At the DFT (r2SCAN) level, an In atom (bonded to 6 O; to 5 O without the defect; 3.84 Å from the defect) at an O vacancy holding one H (charge +1; as H on metal; the missing O was bonded to 1 In and 2 Ga; nearest metals Ga at 1.7 Å, Ga at 2.1 Å, In at 2.5 Å, Ga at 3.0 Å and Zn at 3.6 Å) in amorphous 3:2:1 indium-gallium-zinc oxide (remark: such values missed their lab check, which had only other elements; a learned potential made the glass) shows a ¹¹⁵In nuclear quadrupole coupling constant (C_Q) of -133 MHz and an asymmetry ηQ of the quadrupole coupling tensor of 0.80.
According to PBE0-D3(BJ)//ωB97X-D3(BJ), the gas-phase addition MoO2(acac)2 + BCl3 → MoO(BCl2O)(acac)2Cl (acac: acetylacetonate) (remark: not checked against measurements) has a heat of reaction ΔH at 298 K of -23.3 kJ mol⁻¹.
According to HSE06 ΔSCF on r2SCAN+rVV10 geometries, a Cl atom (bonded to B, and to Zn of the surface; one of 2 alike) of intact adsorbed BCl3 on hydroxylated wurtzite ZnO(0001), with 5.6 bridging OH per nm² (coverage 0.92 per nm²) (remark: its lab check passed, but had no case like this; the slab has an unscreened polarization field; the slab's own field lowers the top's lines by roughly 0.2 eV against the substrate's; at best metastable, as a reacted form is lower; a bond of the surface opens) has a Cl 2p3/2 binding energy (referenced to the vacuum level of the adsorbate-free surface, calibrated to one measured line) of 201.65 eV.
According to r2SCAN on HSE06 geometries, a missing B atom neighboring a C substitutional on B (VB–CB) in BN (space group F-43m) (charge 0, spin 1, about Cs symmetry, nucleus: B with 4 N at 1.51 to 1.58 Å, 3.04 Å from the atom with the most spin, mean of 2 alike) (remark: in a test radical the isotropic part was over 25% off the all-electron value) has a ¹¹B isotropic HFCC of -9.63 MHz and a dipolar hyperfine coupling T of ¹¹B (A∥ = a_iso + 2T) of 1.09 MHz.
At the rev-vdW-DF2 level, the band of the O-H stretch of hydrogen-bonded OH bonded to two Zn (one mode per cell) at the reacting site before the step O-H* + O-WF5* → (O)2WF4* + HF (earlier: WF6 binds at O-H and loses F as HF) on amorphous InGaZnO4 with 6.9 OH per nm² (1.2 nm² cell) (remark: one small patch, and a learned potential made the glass) shows an average length of the bonds undergoing the stretching vibration of 0.979 angstrom.
According to DFT (r2SCAN), a Ti interstitial (Ti_i) in Si2CN4 (space group Aea2) has a net atomic charge of Ti from Bader analysis, defect charge state -3 of 1.82 e.
At the level of a mean-field microkinetic model on RPBE//rev-vdW-DF2 (worse than guessing on published processes), thermal ALD of W on W(110) from WCl5, then HI, then H2 (doses: 10 Pa for 2 s then 100 Pa for 10 s then 100 Pa for 10 s, with 5 s purges) (remark: this model missed its lab check; depends on steps whose barriers are unknown) shows a lowest deposition temperature within the ALD window, scanned from 50 to 400 °C of 325 °C and an upper bound of the ALD temperature window, 50–400 °C scan of 400 °C.
At the ωB97M-V/SMD//B3LYP-D4 level, INT3 of Zr-O bond cleavage in the Zr(OH)3-OZr(OH)3 cluster model of ZrO2 by H2SO4 in aqueous solution (3 further explicit waters, etchant at 1 mol/L, its parts already together, a path on which the metal first binds the new group; at this point: with the bond whole and a new group other than water on the metal) shows a Zr–O(leaving group) Wiberg bond index of 0.18, an IAO charge on the central Zr atom of 1.73 e and an IAO partial charge of the leaving oxygen atom of -0.68 e.
At the harmonic transition-state theory on r2SCAN+rVV10//rev-vdW-DF2 level, the reaction Ru(chd)(CO)3* → Ru(CO)3* + chd* on Al-terminated RuAl(100) precovered with 4.3 C2H5 per nm² (1.61 nm² cell, chd: 1,3-cyclohexadiene) (remark: the same calculation in rev-vdW-DF2 missed its lab check on clean surfaces' barriers; any barrier to entering the layer is left out; may be too fast, as any rise to the separated fragments isn't counted) shows a decadic logarithm of the reactive sticking coefficient at 300 °C in the absence of blocking by the layer of -6.6.
At the transition-state theory on HSE06-D3(BJ)//r2SCAN+rVV10 with a ωB97M-V cluster correction level, the reaction O-H* + Si2Cl6 → O-Si(SiCl3)Cl2* + HCl (first ligand exchange; SiCl3 = trichlorosilyl) on OH/H-terminated Si(100)-(2×1) (one of each per dimer, all OH on the same side of the dimer row) (calculated in a cell of 1.18 square nanometers) (remark: r2SCAN+rVV10 missed its lab check on barriers; a higher saddle may lie on the way; a lower path may exist) shows a log10(k/s⁻¹) from the adsorbed state at 300 °C of 7.5 and a log10(k/s⁻¹) from the adsorbed state at 400 °C of 8.2.
According to r2SCAN+rVV10, the ligand transfer F* + Zn(CH3)2 → CH3* + ZnF(CH3), which hands CH3 to a top Ga atom (originally bonded to 5 F) on GaF3(01-12) at its fivefold site (2.01 nm² cell) has a r(C-Ga) at the TS, bond formed of 2.64 angstrom, a r(Zn-F) at the TS, bond formed of 3.04 angstrom, a Zn-C separation at the saddle point (bond broken in the reaction) of 1.95 angstrom and a lower bound on the imaginary frequency of the transition state of 63 cm-1.
According to HISS, a La substitutional on Ca (LaCa) in cubic CaF2 (total spin moment of 1 μB in the 0 charge state and 0 μB in the -1 charge state, with a metastable structure in the 0 charge state) (remark: a lower electronic state was found; such values missed their lab check) has a vertical photoionisation energy for electron release from charge state -1 of 2.48 eV and a classical (Franck-Condon) emission energy for radiative hole capture at charge -1 of 8.12 eV.
At the optB88-vdW//rev-vdW-DF2 level, adsorbed Al(C2H5)2Cl on Al-terminated Al3Ta(110) (remark: the same calculation in rev-vdW-DF2 missed its lab check on binding energies; some starts fell apart, so it may be short-lived) shows a harmonic Gibbs free energy of adsorption at 10 Pa and 300 °C of -0.02 eV and a harmonic Gibbs free energy of adsorption at 10 Pa and 400 °C of 0.26 eV.
At the r2SCAN on HSE06 geometries level, interstitial Ru in 4H-SiC (space group P63mc) (4H polytype, charge -1, spin 1/2, about C1 symmetry, nucleus: C with 3 Si at 1.76 to 1.95 Å and 1 Ru at 2.00 Å, 2.0 Å from the atom with the most spin) shows an atomic spin population (Voronoi partitioning) of 0.299 electrons.
According to rev-vdW-DF2, Ir(CH2CHCH2)3* on Ir(100) (remark: this method missed its lab check on binding energies) has a harmonic Gibbs free energy of adsorption at 10 Pa and 200 °C of -0.44 eV, a harmonic Gibbs free energy of adsorption at 10 Pa and 300 °C of -0.15 eV and a harmonic Gibbs free energy of adsorption at 10 Pa and 400 °C of 0.13 eV.
At the collision-limit rate theory on ωB97M-V//ωB97X-D3(BJ) level, the gas-phase insertion YCl3 + SiCl2 → Y(SiCl3)Cl2 (remark: this method missed its lab check on rates; no saddle was found, and the real rate may be far lower; a species has a lower isomer; may be far slower at low pressure; the bond is only partly broken in the product) shows a base-10 logarithm of an upper bound on the probability of reaction per collision (400 °C, high-pressure limit) of -0.1.
According to DD-RSH-CAM, a Si interstitial (Si_i) in rhombohedral LaAlO3 has a nearest-neighbor Si-O distance (charge state +4) of 1.57 angstrom, a nearest-neighbor Si-O distance (charge state +2) of 1.77 angstrom, a nearest-neighbor Si-O distance (charge state +1) of 1.84 angstrom and a nearest-neighbor Si-O distance (charge state 0) of 1.85 angstrom.
According to DD-PBE0 on HSE06 geometries, a H interstitial neighboring an Al substitutional on Si (H_i–Al_Si) in zircon-type HfSiO4 (charge +1, spin 1/2, about C1 symmetry, nucleus: Si with 4 O at 1.62 to 1.63 Å, 3.43 Å from the atom with the most spin) (remark: the isotropic part lacks core polarization) has a ²⁹Si isotropic hf coupling (Axx + Ayy + Azz)/3 of 2.11 MHz and an axial component b of the ²⁹Si hyperfine tensor (A∥ = a + 2b) of -0.36 MHz.
At the ωB97M-V/SMD//B3LYP-D4 level, the splitting of Ge(OGeH3)2(OH)-OGeH3 (GeO2 model cluster) at the Ge–O bond by H2O2 (its O–O bond remaining unbroken) under aqueous conditions (explicit solvation by 3 further H2O, 1 mol dm⁻³ etchant, by an associative mechanism) (remark: this method missed its lab check) shows a maximum Gibbs energy rise from the reactants or any minimum to a later transition state at 25 °C of 70.0 kJ mol⁻¹, a lg(k/s⁻¹) per bond from Eyring theory at 25 °C and c(etchant) = 1 mol/L of 0.5 and a log_10 of the second-order transition-state theory rate constant per bond in M⁻¹ s⁻¹ (25 °C, dilute limit) of 0.5.
According to HSE06 (partly with r2SCAN force constants) + T-matrix and Boltzmann transport, P on O's site in rutile SnO2 (space group P42/mnm) (charge +3, P relaxed off the site, like an interstitial beside a vacancy, no free-carrier scattering, 1e20 defects/cm³, averaged over directions) (remark: the same calculation in r2SCAN missed its lab check on dopants that give free carriers) has a LTC at 300 K with the defect modelled solely by its mass difference ΔM of 46.8 W m-1 K-1.
At the r2SCAN+rVV10 level, a gain peak (mostly the symmetric C-H stretch of CH3 bonded to N) in the infrared difference spectrum (after less before, reacting groups only, field normal to the surface, 20 cm-1 line width) of the step SiMe3(NMe2) → SiMe3* + NMe2* on siloxane-terminated α-quartz SiO2(0001) (cell covering 1.4 square nanometres) (remark: not checked against measurements; the product may have lower forms) shows an IR intensity gained per cell (single-line equivalent at equal height) of 43 km/mol.
According to r2SCAN+rVV10, a single S adatom on the Mg(0001) surface has a nearest-neighbor Mg distance at the lowest-energy site of 2.40 angstrom, an adatom z coordinate at its ground-state site, with the clean surface's topmost atom at z = 0 of 1.50 angstrom, a magnitude of the adatom's Hirshfeld magnetic moment (spin only) at the lowest-energy site of 0.00 μ_B and a hcp versus fcc hollow energy difference, hcp minus fcc of -0.150 eV.
At the rev-vdW-DF2//r2SCAN+rVV10 level, the reaction NH* → N* + H* (decomposition of an adsorbed fragment; the group's H moves to a surface Ge atom that is two bonds from its site) bridging the two atoms of one dimer (Ge and Ge) on (001)-(2×1) surface of Ge, clean away from the reaction site (cell cross-section 2.56 nm² parallel to the surface) (remark: r2SCAN+rVV10 missed its lab check on barriers; a state with two lone dangling bonds may have a lower, spin-polarized form; other bonds change too; the forward barrier counts from a state in which a bond has already changed; the surface rearranged as it relaxed) shows an Ea from the start of the path of 2.01 eV.
According to harmonic transition-state theory on RPBE//rev-vdW-DF2, the reaction SiH3CH3* → CH3* + SiH3* on Si-terminated PtSi(011) (axes b < a < c) precovered with 6.3 Cl per nm² (1.58 nm² of surface per periodic cell) (remark: the surface itself rearranges; only an estimate, as no saddle converged; the reactant is unbound in this method, so this means little) has a log10(k1/s⁻¹), forward step, T = 200 °C of -21.1, a log10(k1/s⁻¹), forward step, T = 300 °C of -15.7 and a log10(k1/s⁻¹), forward step, T = 400 °C of -11.9.